{"formula": "LuCoIr2B2", "sg": "Cmmm", "xc": "r2SCAN", "minimum cobalt–boron bond distance d_min [Å]": 2.02, "minimum iridium–boron bond distance d_min [Å]": 2.22, "minimum lutetium–iridium bond distance d_min [Å]": 3.02}
{"formula": "BaW(PO4)2", "sg": "C2/m", "xc": "r²SCAN+U", "minimum phosphorus–oxygen bond distance d_min [Å]": 1.51, "minimum tungsten–oxygen bond distance d_min [Å]": 1.97, "minimum barium–oxygen bond distance d_min [Å]": 2.78}
{"formula": "ZnScAlS4", "sg": "Imma", "xc": "r2SCAN", "minimum zinc–sulfur bond distance d_min [Å]": 2.33, "minimum aluminum–sulfur bond distance d_min [Å]": 2.44, "minimum scandium–sulfur bond distance d_min [Å]": 2.54}
{"formula": "CaAl3", "sg": "R-3m", "xc": "r2SCAN", "Al–Al nearest-neighbor distance [Å]": 2.70, "minimum calcium–aluminum bond distance d_min [Å]": 3.24}
{"formula": "Sc6FeS2", "sg": "P-62m", "xc": "r2SCAN", "minimum scandium–iron bond distance d_min [Å]": 2.59, "minimum scandium–sulfur bond distance d_min [Å]": 2.77}
{"formula": "Zr2PdAs2", "sg": "P6_3/mmc", "xc": "r2SCAN", "minimum palladium–arsenic bond distance d_min [Å]": 2.36, "minimum zirconium–arsenic bond distance d_min [Å]": 2.74}
{"formula": "TiW2Mn", "sg": "F-43m", "xc": "r2SCAN", "minimum titanium–manganese bond distance d_min [Å]": 2.69, "minimum titanium–tungsten bond distance d_min [Å]": 2.69, "W–W nearest-neighbor distance [Å]": 2.69}
{"formula": "Ba2RhCu", "sg": "Amm2", "xc": "r2SCAN", "minimum rhodium–copper bond distance d_min [Å]": 2.49, "minimum barium–rhodium bond distance d_min [Å]": 3.04, "minimum barium–copper bond distance d_min [Å]": 3.14}
{"formula": "FeNbTe5", "sg": "Cmcm", "xc": "r²SCAN+rVV10", "minimum iron–tellurium bond distance d_min [Å]": 2.63, "minimum niobium–tellurium bond distance d_min [Å]": 2.82}
{"formula": "NbRh3", "sg": "P63/mmc", "xc": "r2SCAN", "Rh–Rh nearest-neighbor distance [Å]": 2.70, "minimum niobium–rhodium bond distance d_min [Å]": 2.73}
{"formula": "MgInTiCl6", "sg": "Cc", "xc": "r²SCAN+U+rVV10", "minimum titanium–chlorine bond distance d_min [Å]": 2.43, "minimum magnesium–chlorine bond distance d_min [Å]": 2.48, "minimum indium–chlorine bond distance d_min [Å]": 3.09}
{"formula": "ZrNi2Rh", "sg": "P4/mmm", "xc": "r2SCAN", "Ni–Ni nearest-neighbor distance [Å]": 2.67, "minimum zirconium–rhodium bond distance d_min [Å]": 2.67}
{"formula": "MoMn2Ir", "sg": "Imm2", "xc": "r2SCAN", "Mn–Mn nearest-neighbor distance [Å]": 2.65, "minimum molybdenum–manganese bond distance d_min [Å]": 2.65, "minimum manganese–iridium bond distance d_min [Å]": 2.66}
{"formula": "VRuIr2", "sg": "P4/mmm", "xc": "r2SCAN", "minimum ruthenium–iridium bond distance d_min [Å]": 2.68, "minimum vanadium–iridium bond distance d_min [Å]": 2.68}
{"formula": "LaMgPt2Ga2", "sg": "P-3m1", "xc": "r2SCAN", "minimum platinum–gallium bond distance d_min [Å]": 2.53, "minimum magnesium–gallium bond distance d_min [Å]": 2.87, "minimum lanthanum–platinum bond distance d_min [Å]": 3.30}
{"formula": "RbAu2SbSe4", "sg": "I222", "xc": "r²SCAN+rVV10", "minimum gold–selenium bond distance d_min [Å]": 2.43, "minimum antimony–selenium bond distance d_min [Å]": 2.52, "minimum rubidium–selenium bond distance d_min [Å]": 3.59}
{"formula": "PrPmIn2Te4", "sg": "P2/m", "xc": "r²SCAN+rVV10", "minimum promethium–tellurium bond distance d_min [Å]": 3.16, "minimum praseodymium–tellurium bond distance d_min [Å]": 3.19, "minimum indium–tellurium bond distance d_min [Å]": 3.36}
{"formula": "C6H12N2O6P2Zn2", "sg": "P2_1/c", "xc": "r²SCAN+rVV10", "minimum hydrogen–carbon bond distance d_min [Å]": 1.09, "minimum nitrogen–carbon bond distance d_min [Å]": 1.48, "minimum phosphorus–oxygen bond distance d_min [Å]": 1.51, "minimum zinc–oxygen bond distance d_min [Å]": 1.89}
{"formula": "Ba3SrPtBi2", "sg": "Immm", "xc": "r²SCAN+rVV10", "minimum strontium–platinum bond distance d_min [Å]": 2.82, "minimum barium–platinum bond distance d_min [Å]": 2.85, "minimum barium–bismuth bond distance d_min [Å]": 3.50}
{"formula": "CaCuP2O7", "sg": "P21/c", "xc": "r²SCAN+U", "minimum phosphorus–oxygen bond distance d_min [Å]": 1.50, "minimum copper–oxygen bond distance d_min [Å]": 1.93, "minimum calcium–oxygen bond distance d_min [Å]": 2.40}
{"formula": "C4H6FKN2O6S", "sg": "P-1", "xc": "r²SCAN+rVV10", "minimum potassium–oxygen bond distance d_min [Å]": 2.70}
{"formula": "C10H22Cl4N2Pd", "sg": "P2_1/c", "xc": "r²SCAN+rVV10", "minimum nitrogen–hydrogen bond distance d_min [Å]": 1.03, "minimum hydrogen–carbon bond distance d_min [Å]": 1.09, "minimum hydrogen–chlorine bond distance d_min [Å]": 2.21, "minimum palladium–chlorine bond distance d_min [Å]": 2.31}
{"formula": "Ag2HfIn", "sg": "Fm-3m", "xc": "r2SCAN", "minimum silver–hafnium bond distance d_min [Å]": 2.91, "minimum silver–indium bond distance d_min [Å]": 2.91}
{"formula": "BaPdCu", "sg": "P-6m2", "xc": "r2SCAN", "minimum palladium–copper bond distance d_min [Å]": 2.54, "minimum barium–palladium bond distance d_min [Å]": 3.39}
{"formula": "Sr2HgO2Br2", "sg": "C2/m", "xc": "r2SCAN", "minimum mercury–oxygen bond distance d_min [Å]": 2.00, "minimum strontium–oxygen bond distance d_min [Å]": 2.43, "minimum mercury–bromine bond distance d_min [Å]": 3.32}
{"formula": "Li4AgU3S8", "sg": "R-3m", "xc": "r2SCAN", "minimum lithium–sulfur bond distance d_min [Å]": 2.68, "minimum uranium–sulfur bond distance d_min [Å]": 2.72, "minimum silver–sulfur bond distance d_min [Å]": 2.80}
{"formula": "LaY2In", "sg": "Imm2", "xc": "r2SCAN", "minimum yttrium–indium bond distance d_min [Å]": 3.16, "minimum lanthanum–indium bond distance d_min [Å]": 3.39}
{"formula": "CaLa2ScTe4", "sg": "P2/m", "xc": "r²SCAN+rVV10", "minimum scandium–tellurium bond distance d_min [Å]": 3.01, "minimum calcium–tellurium bond distance d_min [Å]": 3.08, "minimum lanthanum–tellurium bond distance d_min [Å]": 3.20}
{"formula": "CuFe5(PO4)6", "sg": "R3", "xc": "r²SCAN+U", "minimum phosphorus–oxygen bond distance d_min [Å]": 1.51, "minimum iron–oxygen bond distance d_min [Å]": 1.89, "minimum copper–oxygen bond distance d_min [Å]": 1.91}
{"formula": "Y3AuO", "sg": "Cmcm", "xc": "r2SCAN", "minimum yttrium–oxygen bond distance d_min [Å]": 2.47, "minimum yttrium–gold bond distance d_min [Å]": 2.97}
{"formula": "LaPt2AlSi", "sg": "P4/nmm", "xc": "r2SCAN", "minimum platinum–silicon bond distance d_min [Å]": 2.42, "minimum platinum–aluminum bond distance d_min [Å]": 2.57, "minimum lanthanum–platinum bond distance d_min [Å]": 3.25}
{"formula": "Be2(PO4)(OH)·2H2O", "sg": "P21/c", "xc": "r²SCAN+rVV10", "minimum hydrogen–oxygen bond distance d_min [Å]": 0.96, "minimum phosphorus–oxygen bond distance d_min [Å]": 1.53, "minimum beryllium–oxygen bond distance d_min [Å]": 1.59}